{"formula": "CeCuGa3", "sg": "I4mm", "xc": "r2SCAN", "largest local spin moment inside an integration sphere [μB]": 0.95}
{"formula": "CoSb2O3Cl2", "sg": "P-1", "xc": "r2SCAN+U+rVV10", "largest local spin moment inside an integration sphere [μB]": 2.56}
{"formula": "CrVF5", "sg": "C2/c", "xc": "r2SCAN+U", "largest local spin moment inside an integration sphere [μB]": 3.10, "energy of the lowest competing magnetic order relative to the lowest altermagnetic order [meV per magnetic atom]": -8.6}
{"formula": "C2H8Cl3CuN", "sg": "C2/c", "xc": "r2SCAN+rVV10", "largest local spin moment inside an integration sphere [μB]": 0.58, "energy of the lowest competing magnetic order relative to the lowest altermagnetic order [meV per magnetic atom]": -1.8}
{"formula": "PdPO4·H2O", "sg": "C2/c", "xc": "r2SCAN", "largest local spin moment inside an integration sphere [μB]": 0.57, "energy of the lowest competing magnetic order relative to the lowest altermagnetic order [meV per magnetic atom]": -0.3}
{"formula": "Rb3Pb2NpTe6", "sg": "C2/m", "xc": "r2SCAN+rVV10", "largest local spin moment inside an integration sphere [μB]": 3.24}
{"formula": "Cd3MnS4", "sg": "P-43m", "xc": "r2SCAN+rVV10", "largest local spin moment inside an integration sphere [μB]": 4.20}
{"formula": "Mg14CoVO16", "sg": "Pmmm", "xc": "r2SCAN+U", "largest local spin moment inside an integration sphere [μB]": 2.57}
{"formula": "Cs2SrEuBi2", "sg": "P-4m2", "xc": "r2SCAN+rVV10", "largest local spin moment inside an integration sphere [μB]": 6.97}
{"formula": "Cs2PaNpSe4", "sg": "P2/m", "xc": "r2SCAN+rVV10", "largest local spin moment inside an integration sphere [μB]": 3.81}
{"formula": "Fe3OF5", "sg": "P21", "xc": "r2SCAN+U", "largest local spin moment inside an integration sphere [μB]": 3.82, "energy of the lowest competing magnetic order relative to the lowest altermagnetic order [meV per magnetic atom]": -3.6}
{"formula": "Y6Fe2Cu", "sg": "Immm", "xc": "r2SCAN", "largest local spin moment inside an integration sphere [μB]": 2.43}
{"formula": "EuO2", "sg": "C2/m", "xc": "r2SCAN", "largest local spin moment inside an integration sphere [μB]": 5.98}
{"formula": "Na2RuCl6", "sg": "P2_1/c", "xc": "r2SCAN", "largest local spin moment inside an integration sphere [μB]": 1.34, "energy of the lowest competing magnetic order relative to the lowest altermagnetic order [meV per magnetic atom]": -0.9}
{"formula": "BiIn2CrS6", "sg": "P2_1/m", "xc": "r2SCAN+rVV10", "largest local spin moment inside an integration sphere [μB]": 2.65}
{"formula": "ZrV2F8", "sg": "C2/m", "xc": "r2SCAN+U", "largest local spin moment inside an integration sphere [μB]": 2.25}